Q: What does PBEsol give for cubic ZrO2 [Fm-3m]?
A: The ΔE relative to Pbcn is -6.77 meV/atom.

Task: estimate the MS-B86bl result for rutile SnO2.
Answer: ΔE relative to Pbcn -20.13 meV/atom

Q: What does WC give for CSe2 [P-3m1] (remark: doubtful: it includes the strain energy of another functional's geometry)?
A: The ΔE relative to Pbcn is 411.0 meV/atom.